Within r²SCAN+U and HSE06, the calcium manganese oxide CaMn4O6 (space group No. 4) (remark: signs depend on the cell's orientation) is found to have a piezoelectric strain coefficient d14 of -1.5 pC/N, a piezoelectric strain coefficient d16 of 1.3 pC/N, a piezoelectric strain coefficient d21 of 0.4 pC/N, a piezoelectric strain coefficient d22 of -2.2 pC/N, a piezoelectric strain coefficient d23 of -0.3 pC/N and a piezoelectric strain coefficient d25 of -2.9 pC/N.

Within r²SCAN, orthorhombic ZnSiN2 (space group Pna21) (remark: signs depend on the cell's orientation) is found to have a piezoelectric strain coefficient d15 of -2.9 pC/N, a piezoelectric strain coefficient d24 of -2.4 pC/N, a piezoelectric strain coefficient d31 of -1.2 pC/N, a piezoelectric strain coefficient d32 of -1.3 pC/N and a piezoelectric strain coefficient d33 of 2.2 pC/N.